Computed values

HSE06 predicts that a •N≡Ga3 dangling bond with an added F, near the interface of Al₂SiO₅ on GaN(0001) (1.2 Å into the GaN from interface 2, the N face, (000-1), of GaN against Al2SiO5) (remark: one site in one model; the site was built around H, so may be tight; a lower structure may be missing; the passivant doesn't stay bonded at the defect; the defect moves or rebonds away from this site; its depth differs with its charge; not checked against measurements) has a fluorine binding energy (> 0 if bound) relative to the interstitial 5.1 Å within GaN, E_F at mid-gap of GaN of 3.31 eV and a F binding energy, interstitial reference 5.1 Å into the GaN (positive = bound), n-type limit with E_F at the GaN CBM of 3.04 eV.